Cs2NbSeCl5 (space group #107), Br-for-Se substitution (BrSe), on 1 of 4 sublattice sites
functional: DFT-PBEsol
ΔE_sub: -0.8 eV